Calculated properties

Task: estimate the transition-state theory on RPBE//r2SCAN+rVV10 result for the reaction N-H* + InMe3 → N-InMe2* + CH4 (first ligand exchange) on amorphous Si3N4 with 4.3 NH2 and 4.3 NH per nm² (in-plane supercell area of 1.16 nm²) (remark: r2SCAN+rVV10 missed its lab check on barriers; its edge-sharing tetrahedra may be unusually reactive; one patch of a glass that a learned potential made).
Answer: log10 of the rate of crossing the barrier in s⁻¹ (from the gas at 1 Torr, per free site, 200 °C) -10.4, log10 of the rate of crossing the barrier in s⁻¹ (from the gas at 1 Torr, per free site, 300 °C) -8.5 and log10 of the rate of crossing the barrier in s⁻¹ (from the gas at 1 Torr, per free site, 400 °C) -7.2

Q: What does HSE06 give for technetium on the indium site in cubic diindium trioxide (charge +3, spin 1/2, on the In site with 6 O at a mean 2.19 Å, about C2 symmetry, nucleus: In with 6 O at 2.10 to 2.39 Å, 3.92 Å from the atom with the most spin, mean of 2 alike) (remark: the isotropic part lacks core polarization)?
A: The principal ¹¹⁵In hyperfine value (smallest in size) is 10.2 MHz, the principal ¹¹⁵In hyperfine value (middle in size) is 10.3 MHz and the principal ¹¹⁵In hyperfine value (largest in size) is 12.3 MHz.